Simulation summary

Calculations on N on O's site next to W on Hf's site in HfZrO4 (Pc) (polar orthorhombic phase, Hf and Zr in alternate (001) planes, charge 0, spin 1/2, on the O site with 2 Hf and 1 Zr at a mean 2.11 Å, about C1 symmetry, nucleus: Hf with 7 O at 2.02 to 2.31 Å, 3.77 Å from the atom with the most spin) with DD-PBE0 on HSE06 geometries (remark: hardly checked against measurements for such a metal; the isotropic part lacks core polarization) yield a ¹⁷⁷Hf Fermi contact hyperfine interaction of 3.29 MHz and a dipolar ¹⁷⁷Hf hyperfine coupling constant T (A∥ = a_iso + 2T) of 0.71 MHz.
Calculations on Ba on Hf's site next to S on O's site in monoclinic HfO2 (P21/c) (charge +1, spin 1/2, on the O site with 3 Hf at a mean 2.08 Å, about C1 symmetry, nucleus: Hf with 7 O at 2.09 to 2.27 Å and 1 S at 2.54 Å, 2.54 Å from the atom with the most spin) with HSE06 (remark: this charge is never the stable one; the isotropic part lacks core polarization) yield a ¹⁷⁷Hf Fermi contact hyperfine interaction of -6.48 MHz and a dipolar ¹⁷⁷Hf hyperfine coupling constant T (A∥ = a_iso + 2T) of 0.34 MHz.
Calculations on Si on Hf's site next to Y on Hf's site in HfSiO4 (I41/amd) (charge 0, spin 1/2, about Cs symmetry, nucleus: Hf with 8 O at 2.08 to 2.29 Å, 4.13 Å from the atom with the most spin) with PBEsol on HSE06 geometries (remark: a lower, rearranged state exists; the isotropic part lacks core polarization) yield a ¹⁷⁷Hf Fermi contact hyperfine interaction of -1.63 MHz and a dipolar ¹⁷⁷Hf hyperfine coupling constant T (A∥ = a_iso + 2T) of 0.17 MHz.